Calculated properties

compound; symmetry; system; experiment; theory; remark; result
FeCo3Pd; P-1; under uniaxial strain of +1.5% in the [010] direction; -; DFT (PBEsol); -; "lattice constant a 5.666 Å; lattice constant b 6.763 Å; lattice constant c 6.715 Å; density 9.702 g/cm³; mean distance to the nearest neighbour 2.462 Å; shortest distance from Fe to its first shell of neighbours 2.426 Å"
gallia; P63/mmc; -; "Ga2O3 (C2/m): Debye temperature = 738 K; Ga2O3 (β, C2/m): Poisson's ratio = 0.295 (single crystal)"; MACE-MPA-0+D3(BJ) (machine-learned potential); -; "elastic constant C44 100.3 GPa; Poisson's ratio (Hill average) 0.323; longitudinal speed of sound in a polycrystal 6.998 km/s; transverse speed of sound in a polycrystal 3.582 km/s; elastic Debye temperature 547.2 K"
KMg4Sb3; R-3m; -; -; HSEsol; -; theoretical band gap 1.14 eV
A15 Cr3Os; -; -; -; WC; doubtful: the average over energy may be far from the value at the Fermi level itself, and can even change the other way; density of states within about 0.2 eV of the Fermi level 1.347 states/eV per atom
In7GaSe5S3; P3m1; at 3 GPa; -; rVV10; -; volume 26.7 Å³ per atom
MoAsF6; R-3; -; -; HSE06+BSE; -; "binding energy of the lowest direct exciton 3.198 eV; energy of the lowest bright exciton 3.023 eV; onset of strong absorption (10 per μm) 2.997 eV"
SrCaAsN; Cmcm; with the lattice vectors of SrCaAuN; -; DFT (r2SCAN); -; "mean distance to the nearest neighbour 2.525 Å; mean distance from the As site to its 2 nearest neighbours 2.712 Å"
Fe6C3N2; R-3m; external pressure of 6 GPa; -; DFT (PBEsol); -; volume 8.7 Å³ per atom
Ba2TiSnO6; P4/mmm; P4/mmm ordered phase, 33% dissimilar pairs; -; DFT (PBEsol); -; energy relative to the Fm-3m order 11.84 meV/atom
ordered Ba0.5Sr0.5TiSn2O6; I4mm; (001) in-plane biaxial strain of -1%; -; M06-2X; -; theoretical band gap 5.29 eV
TlYbS2; P63/mmc; -; -; MACE-MPA-0 (machine-learned potential); doubtful: it relaxed to a cell whose proportions differ from the given one's by over 8%; volume 24.3 Å³ per atom
Zr2Al3; Fdd2; under biaxial strain of -3% in the (001) plane, other dimensions fixed; -; EAM (force field); doubtful: it relaxed to a cell whose proportions differ from the given one's by over 8%; "energy relative to the unstrained cell 21.99 meV/atom; mean in-plane stress, positive in tension -6.287 GPa"
RhC6N6H3; P-31m; +2.4% biaxial strain in the (0001) plane; -; DFT (PBEsol); -; theoretical band gap 5.42 eV
Y7Ni2TeSe; Imm2; +0.5% uniaxial strain along [001]; -; hybrid DFT (HSE06); doubtful: the average over energy may be far from the value at the Fermi level itself, and can even change the other way; density of states within about 0.4 eV of the Fermi level 0.640 states/eV per atom
ordered Cd0.2Hg0.8Se0.4Te0.6; C2/m; -; -; DFT (r2SCAN); doubtful: it includes the strain energy of another functional's geometry; formation energy -0.14 eV per atom
HfZrTiSe6; P312; -; -; r²SCAN+D3(BJ); -; volume 24.2 Å³ per atom